Simulation summary

transition-state theory on RPBE with r2SCAN+rVV10's prefactor gives a single Zr adatom on Cu(100) (remark: the same calculation in r2SCAN+rVV10 missed its lab check on barriers; the prefactor is assumed, and may be tenfold off) a Γex per path for adatom exchange with a surface atom at 25 °C of 13000 s⁻¹, a Γex per path for adatom exchange with a surface atom at 100 °C of 620000 s⁻¹, a Γex per path for adatom exchange with a surface atom at 250 °C of 5.1e+07 s⁻¹ and a Γex per path for adatom exchange with a surface atom at 400 °C of 5.9e+08 s⁻¹.

transition-state theory on r2SCAN+rVV10 gives Zr_1 on Au(111) (remark: this method missed its lab check on barriers; the adatom is metastable, as it's lower once it enters or rearranges the surface; the prefactor is assumed, and may be tenfold off) a Γex per path for adatom exchange with a surface atom at 25 °C of 1.5e+08 s⁻¹, a Γex per path for adatom exchange with a surface atom at 100 °C of 1.2e+09 s⁻¹, a Γex per path for adatom exchange with a surface atom at 250 °C of 1.2e+10 s⁻¹ and a Γex per path for adatom exchange with a surface atom at 400 °C of 4.4e+10 s⁻¹.